- iron digermanide (P4/mmm, #123): DFT (r2SCAN) near-Fermi-level density of states (DOS, window half-width ≈ 0.2 eV) 0.440 states/eV per atom, Fermi-surface average of vF 3.827 10⁵ m/s, DOS spin polarization near EF -36.22 %, largest on-site spin moment 1.825 μ_B; vs experiment: FeGe2 (I4/mcm): ordered moment = 1 μB (for Fe, 4.2 K, approximate)